Simulation summary

Q: What does HSE give for zinc-blende beryllium sulfide ((111) plane strained biaxially by -1%)?
A: The calculated band gap is 4.09 eV.
In the lab, unstrained BeS (F-43m) shows a band gap of 5.5 eV.